Computed values

At the r2SCAN+rVV10 level, SnTeO4F2 in Pbcn shows a density of 5.85 g/cm³, an energy above competing phases of 31 meV/atom and a cohesive energy of 4.06 eV/atom. According to r2SCAN+U, TaTi₃CoO₁₀ in No. 2 has a volume of 11.7 Å³/atom. At the r2SCAN level, La₁₃Cs₁₁N₂Se₁₈S₅ in No. 6 shows a formation energy of -2.03 eV/atom. At the r2SCAN level, Ta12C11Sb in P-3m1 shows a volume of 11.9 Å³/atom.